## As substituting for Si at the coincidence interface of tetragonal WSi2(110) with Si-terminated 3C-SiC(111), one solute atom per 0.71 nm², with SiC strained -1.7% and -2.5% to fit a 4:9 surface-cell match at 0.2° rotation
r²SCAN results
remark: not checked against measurements; an idealized interface, with no sites tried inside the SiC; includes a transfer of charge that parted faces wouldn't have
segregation energy at the SiC fracture surface relative to substitutional solute in bulk WSi2 (negative if favourable): -2.43 eV